Computed values

TM gives Fe3Co3Pd2 (P4mm) (at 6 GPa) a total magnetic moment per atom of 1.77 μB/atom. r2SCAN gives In1 Sr1 (Pm-3m) a theoretical density of 5.023 g/cm^3, an average distance from each atom to its closest neighbor of 3.516 Å, a unit-cell parameter a of 4.060 Å and a minimum nearest-neighbour distance for In of 3.516 Å.